Calculated properties

## Ca4Sn3GeN8 (space group R-3m), neutral Ca vacancy (site 2 of 2), 32-atom cell
HSE06 results
computed widest band gap in the vicinity of the Fermi level: 1.778 eV
computed energy gap between occupied and unoccupied states: 0.000 eV
total spin magnetic moment of the cell: 2 μ_B
highest spin moment of any atom: 0.207 μ_B

## BaMg₂AuSi (space group I4mm, #107)
PBEsol results
incompressibility: 55 GPa